Computed values

Formula  Space group  Method  Bulk modulus [GPa]  measured
Ga7P7H3Cl3  Cm  r2SCAN+rVV10  41  -
CoAlSi  F-43m  r²SCAN  160  -
Co2ZrGe  Pnma  r²SCAN  149  -
AgMg8Cd7Te16  Pm  r²SCAN  38  -
ScRhTe  P63mc  r²SCAN  99  -
Ba7PbCu4Ir4O24  P2  r2SCAN+U  121  -
Li2MgSiTe4  Pc  r²SCAN  27  -
Na2PaBr6  Pnnm  r2SCAN+rVV10  18  -
TlCrTe2  R-3m  r2SCAN+rVV10  43  -
Pt8Cu  I4/mmm  r²SCAN  262  -
PbO  Pnma  r2SCAN+rVV10  27  PbO (massicot, Pbcm): bulk modulus 22.7 GPa (single crystal, isothermal, single-crystal XRD compression)
Ni4GeAs  P21/m  r²SCAN  161  -
Cs16K2Ti4O17  P-1  r²SCAN  24  -
TcSn15Ge31Si16S  P1  r²SCAN  67  -
CoPt7  Fm-3m  r²SCAN  257  -
Ga10Se13  R3  r2SCAN+rVV10  28  -
lenaite (silver iron sulfide)  -  r²SCAN  66  -
K2TaMo5Te6  Pm  r²SCAN  29  -
ScHf6TaGe16  Cmm2  r²SCAN  120  -
Pt2B  P-3m1  r2SCAN+D4  235  -
YIn2Te4  R-3m  r2SCAN+rVV10  30  -
MgPd4Cd3  I4/mmm  r²SCAN  123  -
TaSe3 (tantalum triselenide)  P21/m  r2SCAN+rVV10  46  -
Zn2BeSe3  Cc  r²SCAN  69  -